Computed values

HSEsol run on orthorhombic ordered InAs0.5Sb0.5 in Pmn21, (100) face, 9.1 Å film finished: EA = 3.92 eV
DFT-HSE06 run on sodium bismuth sulfide (NaBiS2), (11-20)-oriented film, about 8 Å thick ({110} on the underlying cubic axes), with Sb for the outermost Bi finished: EA = 2.85 eV
DFT-r2SCAN run on rock-salt KCl, (110) face, 8.8 Å film finished: EA = 0.95 eV; vs experimental value: KCl (Fm-3m): electron affinity 0.38 eV (single crystal, additively coloured crystal with K colloids, 300-450 C, assuming metal work function 2.2 eV, electronic conductivity temperature dependence)
PBE+D3(BJ) run on triclinic manganese sulfide (MnS2) in P-1, freestanding sheet, 2 layers (remark: doubtful) finished: EA = 5.11 eV
HSE06@PBE run on 3R-MoSe2 in R3m, freestanding sheet, 2 layers (remark: doubtful) finished: EA = 3.51 eV
vdW-DF-cx run on rhombohedral scandium telluride (Sc2Te3) in R-3m, freestanding sheet, 1 layer finished: EA = 4.76 eV
PBE+D3 run on α-AlH3, (11-20) face, 11.2 Å film finished: EA = 4.86 eV
revTPSS run on BiAlO3 in C2/m, (001) surface, 13.5 Å film finished: EA = 3.41 eV